Simulation summary

Li2PtS2 (Cmc21); DFT-HSE06; calculated smallest direct gap 2.66 eV; calculated band gap in the presence of spin-orbit coupling 2.00 eV
Ca3CdO4 (I4/mmm); DFT-HSE06; calculated smallest direct gap 4.09 eV; calculated band gap in the presence of spin-orbit coupling 3.25 eV; theoretical density 4.54 g/cm^3; ΔE vs. competing phases 0 meV per atom
K3TlSe2 (I-42d); DFT-HSE06; calculated smallest direct gap 2.47 eV; theoretical density 3.52 g/cm^3; ΔE vs. competing phases 34 meV per atom
Rb2Th4SbO4(AsO4)5 (C2); DFT-HSE06; calculated smallest direct gap 5.37 eV
KTl3Cr2V2Cl10F2 (P1); DFT-HSE06; calculated smallest direct gap 2.85 eV; calculated band gap in the presence of spin-orbit coupling 2.83 eV
MgBeAl2Si2N6 (P1); DFT-HSE06; calculated smallest direct gap 6.25 eV
CeAl2N3 (Cmc21); r²SCANh; calculated smallest direct gap 1.54 eV; calculated band gap in the presence of spin-orbit coupling 1.48 eV; theoretical density 5.05 g/cm^3; ΔE vs. competing phases 64 meV per atom
BeIn2SiS4 (P2/c); DFT-HSE06; calculated smallest direct gap 2.23 eV